Simulation summary

According to DFT (r2SCAN), Pd substituting for Ga (Pd_Ga) in zinc-blende GaAs in F-43m, no. 216 (minimum-energy configuration at every charge state) (remark: the spin is unsure) has a one third of the trace of the isotropic elastic dipole tensor, Tr(P)/3, in the 0 charge state (positive if the defect expands the lattice) of 0.2 eV.